DFT results

Calculations on a 2D sheet of Ge6TeS5 with GGA-PBE yield a ΔE_mix vs. isostructural 2D GeTe and 2D GeS of 14.59 meV/atom.